Calculated properties

Task: estimate the GGA-PBEsol result for tetragonal Ga<sub>6</sub>PdLa (space group P4/mmm, no. 123) (relaxed using the r2SCAN functional).
Answer: ballistic conductance per area (across the (001) plane) 0.302 ×10¹⁵ S/m², ballistic conductance per area (across the (100) plane) 0.504 ×10¹⁵ S/m², ballistic conductance per area (across the (110) plane) 0.488 ×10¹⁵ S/m², ballistic conductance per area (across the (101) plane) 0.475 ×10¹⁵ S/m² and ballistic conductance per area (across the (111) plane) 0.472 ×10¹⁵ S/m²

Q: What does HSE give for delta-dinickel silicide (remark: not checked against measurements)?
A: The ballistic conductance per area (across the (001) plane) is 0.574 ×10¹⁵ S/m², the ballistic conductance per area (across the (100) plane) is 0.653 ×10¹⁵ S/m², the ballistic conductance per area (across the (010) plane) is 0.601 ×10¹⁵ S/m², the ballistic conductance per area (across the (110) plane) is 0.645 ×10¹⁵ S/m², the ballistic conductance per area (across the (101) plane) is 0.658 ×10¹⁵ S/m² and the ballistic conductance per area (across the (011) plane) is 0.597 ×10¹⁵ S/m².

Q: What does r²SCAN give for cubic magnesium silver antimonide (MgAgSb) (space group F-43m, no. 216) (relaxed using the r2SCAN functional) (remark: without dispersion, so weakly bound layers or chains may lie too far apart)?
A: The ballistic conductance per area (across the (001) plane) is 0.138 ×10¹⁵ S/m², the ballistic conductance per area (across the (110) plane) is 0.141 ×10¹⁵ S/m² and the ballistic conductance per area (across the (111) plane) is 0.142 ×10¹⁵ S/m².

Task: estimate the GGA-PBEsol result for orthorhombic Sn<sub>2</sub>Ta (space group Fddd, no. 70) (relaxed using the r2SCAN functional, a the shortest axis and c the longest).
Answer: ballistic conductance per area (across the (001) plane) 0.342 ×10¹⁵ S/m², ballistic conductance per area (across the (100) plane) 0.407 ×10¹⁵ S/m², ballistic conductance per area (across the (010) plane) 0.455 ×10¹⁵ S/m², ballistic conductance per area (across the (110) plane) 0.427 ×10¹⁵ S/m², ballistic conductance per area (across the (101) plane) 0.401 ×10¹⁵ S/m² and ballistic conductance per area (across the (011) plane) 0.448 ×10¹⁵ S/m²

Q: What does HSE give for tetragonal Ru<sub>2</sub>LaSi<sub>2</sub> (space group I4/mmm, no. 139) (relaxed using the r2SCAN functional)?
A: The ballistic conductance per area (across the (001) plane) is 0.593 ×10¹⁵ S/m², the ballistic conductance per area (across the (100) plane) is 0.330 ×10¹⁵ S/m², the ballistic conductance per area (across the (110) plane) is 0.350 ×10¹⁵ S/m², the ballistic conductance per area (across the (101) plane) is 0.383 ×10¹⁵ S/m² and the ballistic conductance per area (across the (111) plane) is 0.355 ×10¹⁵ S/m².

Task: estimate the HSE result for orthorhombic Bi<sub>2</sub>Zr (space group Pnnm, no. 58) (r2SCAN cell and atomic positions, with b > a > c) (remark: without dispersion, so weakly bound layers or chains may lie too far apart).
Answer: ballistic conductance per area (across the (111) plane) 0.0858 ×10¹⁵ S/m²

Task: estimate the r2SCAN + SOC result for orthorhombic dimolybdenum carbide (Mo<sub>2</sub>C) (space group Pbcn, no. 60) (r²SCAN geometry, a < c < b setting).
Answer: ballistic conductance per area (across the (001) plane) 0.729 ×10¹⁵ S/m², ballistic conductance per area (across the (100) plane) 0.709 ×10¹⁵ S/m², ballistic conductance per area (across the (010) plane) 0.571 ×10¹⁵ S/m², ballistic conductance per area (across the (110) plane) 0.678 ×10¹⁵ S/m², ballistic conductance per area (across the (101) plane) 0.736 ×10¹⁵ S/m² and ballistic conductance per area (across the (011) plane) 0.679 ×10¹⁵ S/m²

Q: What does GGA-PBEsol give for orthorhombic GaPtSc (space group Pnma, no. 62) (r2SCAN-optimized geometry with lattice parameters b < a < c)?
A: The ballistic conductance per area (across the (001) plane) is 0.387 ×10¹⁵ S/m², the ballistic conductance per area (across the (100) plane) is 0.658 ×10¹⁵ S/m², the ballistic conductance per area (across the (010) plane) is 0.545 ×10¹⁵ S/m², the ballistic conductance per area (across the (110) plane) is 0.623 ×10¹⁵ S/m², the ballistic conductance per area (across the (101) plane) is 0.600 ×10¹⁵ S/m² and the ballistic conductance per area (across the (011) plane) is 0.518 ×10¹⁵ S/m².

Task: estimate the HSE result for YAuAl (space group Pnma) (r2SCAN structure, axes b < a < c).
Answer: ballistic conductance per area (across the (001) plane) 0.336 ×10¹⁵ S/m², ballistic conductance per area (across the (100) plane) 0.339 ×10¹⁵ S/m², ballistic conductance per area (across the (010) plane) 0.544 ×10¹⁵ S/m², ballistic conductance per area (across the (110) plane) 0.490 ×10¹⁵ S/m², ballistic conductance per area (across the (101) plane) 0.342 ×10¹⁵ S/m² and ballistic conductance per area (across the (011) plane) 0.513 ×10¹⁵ S/m²

Q: What does GGA-PBEsol give for orthorhombic NiLuC<sub>2</sub> (space group Amm2, no. 38) (relaxed using the r2SCAN functional, a the shortest axis and c the longest) (remark: the lattice has imaginary phonons at 295 K in one or more functionals)?
A: The ballistic conductance per area (across the (111) plane) is 0.434 ×10¹⁵ S/m².

Task: estimate the r2SCAN + SOC result for orthorhombic rhodium germanide (r2SCAN-optimized geometry with lattice parameters b < a < c).
Answer: ballistic conductance per area (across the (111) plane) 0.652 ×10¹⁵ S/m²

Task: estimate the r2SCAN + SOC result for tetragonal Au<sub>2</sub>Y<sub>3</sub> (space group P4/mbm, no. 127) (relaxed using the r2SCAN functional).
Answer: ballistic conductance per area (across the (001) plane) 0.283 ×10¹⁵ S/m², ballistic conductance per area (across the (100) plane) 0.158 ×10¹⁵ S/m², ballistic conductance per area (across the (110) plane) 0.151 ×10¹⁵ S/m², ballistic conductance per area (across the (101) plane) 0.267 ×10¹⁵ S/m² and ballistic conductance per area (across the (111) plane) 0.253 ×10¹⁵ S/m²

Task: estimate the r²SCAN result for tetragonal Sn<sub>2</sub>Ni<sub>2</sub>La (space group I4/mmm, no. 139) (relaxed using the r2SCAN functional).
Answer: ballistic conductance per area (across the (001) plane) 0.641 ×10¹⁵ S/m², ballistic conductance per area (across the (100) plane) 0.560 ×10¹⁵ S/m², ballistic conductance per area (across the (110) plane) 0.554 ×10¹⁵ S/m², ballistic conductance per area (across the (101) plane) 0.604 ×10¹⁵ S/m² and ballistic conductance per area (across the (111) plane) 0.577 ×10¹⁵ S/m²

Q: What does TASK give for B19 IrW (remark: not checked against measurements)?
A: The ballistic conductance per area (across the (001) plane) is 0.803 ×10¹⁵ S/m², the ballistic conductance per area (across the (100) plane) is 1.02 ×10¹⁵ S/m², the ballistic conductance per area (across the (010) plane) is 1.01 ×10¹⁵ S/m², the ballistic conductance per area (across the (110) plane) is 1.06 ×10¹⁵ S/m², the ballistic conductance per area (across the (101) plane) is 0.966 ×10¹⁵ S/m² and the ballistic conductance per area (across the (011) plane) is 1.00 ×10¹⁵ S/m².

Task: estimate the r²SCAN result for Heusler AlScPd<sub>2</sub> (space group Fm-3m, no. 225) (relaxed using the r2SCAN functional) (remark: the lattice has imaginary phonons at 295 K in one or more functionals).
Answer: ballistic conductance per area (across the (001) plane) 0.682 ×10¹⁵ S/m², ballistic conductance per area (across the (110) plane) 0.785 ×10¹⁵ S/m² and ballistic conductance per area (across the (111) plane) 0.853 ×10¹⁵ S/m²

Q: What does LAK give for tetragonal Co<sub>2</sub>ScSi<sub>2</sub> (space group I4/mmm, no. 139) (remark: not checked against measurements)?
A: The ballistic conductance per area (across the (001) plane) is 0.625 ×10¹⁵ S/m², the ballistic conductance per area (across the (100) plane) is 0.451 ×10¹⁵ S/m², the ballistic conductance per area (across the (110) plane) is 0.434 ×10¹⁵ S/m², the ballistic conductance per area (across the (101) plane) is 0.478 ×10¹⁵ S/m², the ballistic conductance per area (across the (111) plane) is 0.458 ×10¹⁵ S/m² and the ballistic conductance per area (mean over all planes) is 0.512 ×10¹⁵ S/m².

Task: estimate the TASK result for tetragonal Pd<sub>2</sub>CaP<sub>2</sub> (space group I4/mmm, no. 139) (remark: not checked against measurements).
Answer: ballistic conductance per area (across the (001) plane) 0.655 ×10¹⁵ S/m², ballistic conductance per area (across the (100) plane) 0.484 ×10¹⁵ S/m², ballistic conductance per area (across the (110) plane) 0.496 ×10¹⁵ S/m², ballistic conductance per area (across the (101) plane) 0.533 ×10¹⁵ S/m², ballistic conductance per area (across the (111) plane) 0.513 ×10¹⁵ S/m² and ballistic conductance per area (mean over all planes) 0.565 ×10¹⁵ S/m²

Q: What does r²SCAN give for cubic In<sub>2</sub>RuLi (space group Fm-3m, no. 225) (relaxed using the r2SCAN functional)?
A: The ballistic conductance per area (across the (001) plane) is 0.767 ×10¹⁵ S/m², the ballistic conductance per area (across the (110) plane) is 0.756 ×10¹⁵ S/m² and the ballistic conductance per area (across the (111) plane) is 0.744 ×10¹⁵ S/m².

Q: What does LAK give for orthorhombic Cu<sub>3</sub>Ba<sub>2</sub>P<sub>4</sub> (space group Ibam, no. 72) (r2SCAN cell and atomic positions, with b > a > c)?
A: The ballistic conductance per area (across the (111) plane) is 0.263 ×10¹⁵ S/m².

Task: estimate the GGA-PBEsol result for hexagonal GaAu<sub>2</sub>Mg (space group P6<sub>3</sub>/mmc, no. 194) (relaxed using the r2SCAN functional).
Answer: ballistic conductance per area (across the (0001) plane) 0.355 ×10¹⁵ S/m², ballistic conductance per area (across the (10-10) plane) 0.618 ×10¹⁵ S/m², ballistic conductance per area (across the (11-20) plane) 0.591 ×10¹⁵ S/m² and ballistic conductance per area (across the (10-11) plane) 0.589 ×10¹⁵ S/m²

Task: estimate the RPBE result for AuCd-type PtMo (remark: not checked against measurements).
Answer: ballistic conductance per area (across the (111) plane) 0.872 ×10¹⁵ S/m² and ballistic conductance per area (mean over all planes) 0.788 ×10¹⁵ S/m²

Task: estimate the LAK result for orthorhombic InPtSr (space group Pnma, no. 62) (r2SCAN-optimized geometry with lattice parameters b < a < c).
Answer: ballistic conductance per area (across the (001) plane) 0.302 ×10¹⁵ S/m², ballistic conductance per area (across the (100) plane) 0.331 ×10¹⁵ S/m², ballistic conductance per area (across the (010) plane) 0.499 ×10¹⁵ S/m², ballistic conductance per area (across the (110) plane) 0.480 ×10¹⁵ S/m², ballistic conductance per area (across the (101) plane) 0.319 ×10¹⁵ S/m² and ballistic conductance per area (across the (011) plane) 0.462 ×10¹⁵ S/m²

Q: What does HSE give for hexagonal Au<sub>5</sub>Ba (space group P6/mmm, no. 191) (relaxed using the r2SCAN functional)?
A: The ballistic conductance per area (across the (0001) plane) is 0.677 ×10¹⁵ S/m², the ballistic conductance per area (across the (10-10) plane) is 0.451 ×10¹⁵ S/m², the ballistic conductance per area (across the (11-20) plane) is 0.471 ×10¹⁵ S/m² and the ballistic conductance per area (across the (10-11) plane) is 0.630 ×10¹⁵ S/m².

Task: estimate the HSE result for orthorhombic CuLa<sub>2</sub>Ge<sub>6</sub> (space group Amm2, no. 38) (r2SCAN-optimized geometry with lattice parameters b < a < c).
Answer: ballistic conductance per area (across the (001) plane) 0.180 ×10¹⁵ S/m², ballistic conductance per area (across the (100) plane) 0.318 ×10¹⁵ S/m², ballistic conductance per area (across the (010) plane) 0.343 ×10¹⁵ S/m², ballistic conductance per area (across the (110) plane) 0.311 ×10¹⁵ S/m², ballistic conductance per area (across the (101) plane) 0.315 ×10¹⁵ S/m² and ballistic conductance per area (across the (011) plane) 0.340 ×10¹⁵ S/m²

Q: What does GGA-PBEsol give for tetragonal ZrGeTe (space group P4/nmm, no. 129) (relaxed using the r2SCAN functional)?
A: The ballistic conductance per area (across the (001) plane) is 0.0815 ×10¹⁵ S/m², the ballistic conductance per area (across the (100) plane) is 0.299 ×10¹⁵ S/m², the ballistic conductance per area (across the (110) plane) is 0.277 ×10¹⁵ S/m², the ballistic conductance per area (across the (101) plane) is 0.283 ×10¹⁵ S/m² and the ballistic conductance per area (across the (111) plane) is 0.269 ×10¹⁵ S/m².

Q: What does r²SCAN give for orthorhombic Ru<sub>2</sub>Si (space group Pnma, no. 62) (remark: not checked against measurements)?
A: The ballistic conductance per area (across the (001) plane) is 0.544 ×10¹⁵ S/m², the ballistic conductance per area (across the (100) plane) is 0.502 ×10¹⁵ S/m², the ballistic conductance per area (across the (010) plane) is 0.754 ×10¹⁵ S/m², the ballistic conductance per area (across the (110) plane) is 0.655 ×10¹⁵ S/m², the ballistic conductance per area (across the (101) plane) is 0.547 ×10¹⁵ S/m² and the ballistic conductance per area (across the (011) plane) is 0.697 ×10¹⁵ S/m².

Q: What does HSE give for orthorhombic PdZrSb (space group Pnma, no. 62) (r2SCAN-optimized geometry with lattice parameters b < a < c)?
A: The ballistic conductance per area (across the (111) plane) is 0.253 ×10¹⁵ S/m².

Q: What does r²SCAN give for tetragonal Ga<sub>3</sub>Re (space group P4<sub>2</sub>/mnm, no. 136) (relaxed using the r2SCAN functional)?
A: The ballistic conductance per area (across the (001) plane) is 0.238 ×10¹⁵ S/m², the ballistic conductance per area (across the (100) plane) is 0.240 ×10¹⁵ S/m², the ballistic conductance per area (across the (110) plane) is 0.225 ×10¹⁵ S/m², the ballistic conductance per area (across the (101) plane) is 0.240 ×10¹⁵ S/m² and the ballistic conductance per area (across the (111) plane) is 0.239 ×10¹⁵ S/m².

Task: estimate the GGA-PBEsol result for hcp Re (space group P63/mmc) (remark: not checked against measurements; the lattice has imaginary phonons at 295 K in one or more functionals).
Answer: ballistic conductance per area (across the (0001) plane) 1.54 ×10¹⁵ S/m², ballistic conductance per area (across the (10-10) plane) 1.16 ×10¹⁵ S/m², ballistic conductance per area (across the (11-20) plane) 1.16 ×10¹⁵ S/m², ballistic conductance per area (across the (10-11) plane) 1.26 ×10¹⁵ S/m² and ballistic conductance per area (mean over all planes) 1.29 ×10¹⁵ S/m²

Q: What does r2SCAN + SOC give for tetragonal Pb<sub>4</sub>Pt (space group P4/nbm, no. 125) (relaxed using the r2SCAN functional)?
A: The ballistic conductance per area (across the (001) plane) is 0.378 ×10¹⁵ S/m², the ballistic conductance per area (across the (100) plane) is 0.325 ×10¹⁵ S/m², the ballistic conductance per area (across the (110) plane) is 0.339 ×10¹⁵ S/m², the ballistic conductance per area (across the (101) plane) is 0.373 ×10¹⁵ S/m² and the ballistic conductance per area (across the (111) plane) is 0.368 ×10¹⁵ S/m².

Task: estimate the r2SCAN + SOC result for orthorhombic ReAl<sub>6</sub> (space group Cmcm, no. 63) (remark: not checked against measurements).
Answer: ballistic conductance per area (across the (111) plane) 0.254 ×10¹⁵ S/m² and ballistic conductance per area (mean over all planes) 0.257 ×10¹⁵ S/m²

Q: What does LAK give for orthorhombic CuMg<sub>2</sub> (space group Fddd, no. 70) (relaxed using the r2SCAN functional, a the shortest axis and c the longest)?
A: The ballistic conductance per area (across the (111) plane) is 0.552 ×10¹⁵ S/m².